Calculated properties

HSE06@PBE gives B2NP (P-4m2) (under uniaxial strain of +1% in the [001] direction, other dimensions fixed) a calculated smallest direct gap of 1.413 eV.
DFT (PBEsol) gives RuNiAl2 (Fm-3m) a lattice constant a of 5.841 Å, a density of 7.123 g/cm³ and a mean distance to the nearest neighbour of 2.529 Å.